| Compound | Symmetry | Case | Functional | Result | lab value |
|---|---|---|---|---|---|
| Sr8Ca7CrO16 (strontium calcium chromium oxide) | P-1 | - | r²SCAN0 | density 4.38 g/cc; energy relative to competing phases 92 meV/atom | - |
| half-Heusler GeIrTa | - | - | r2SCAN meta-GGA | mean atomic volume 18 Å3/atom | - |
| Ba3NiO4 (barium nickel oxide) | R-3 | - | r²SCAN+U | density 5.99 g/cc; energy relative to competing phases 30 meV/atom | - |
| Y2Zr5O13 (yttrium zirconium oxide) | P1 | - | PBE0 | calculated Eg (direct) 6.50 eV; calculated Eg^SOC 6.48 eV; density 5.85 g/cc; energy relative to competing phases 48 meV/atom | - |
| As2S3 | I213 | - | r²SCAN+rVV10 | total magnetic moment per atom 0.0 μB/atom | - |
| Cu6Ga3S4Sc2Si25Zr17 | Amm2 | (001) face, slab: large | r2SCAN meta-GGA | E_ads of OH (r2SCAN) -1.49 eV; E_ads of H2O (r2SCAN) -0.72 eV; r²SCAN relative adsorption energy ΔΔE_ads(OH − H2O) -0.77 eV | - |
| Ca3CuGa2P3S | R-3m | - | r2SCAN meta-GGA | mean atomic volume 21 Å3/atom | - |
| rock-salt STh | - | - | r²SCAN+rVV10 | density 9.45 g/cc; energy relative to competing phases -147 meV/atom; cohesive energy 6.79 eV per atom; total density of states (TDOS) at EF 0.62 per eV per atom | density = 9.5 g/cm³ (cubic, 293 K), cohesive energy = 6.55 eV per atom (heat of atomization) |